Simulation summary

parallel bilayer of MgCl2 on H-MoTe2 in AbA CaB stacking, sites lettered from the bottom, anions in capitals, strained to a common lattice by HSE06-D3(BJ) on r2SCAN+rVV10 geometries (remark: not checked against measurements; sensitive to the layer spacing, which this method didn't relax) -> stacking energy referenced to AbA BcA 9.54 meV per unit cell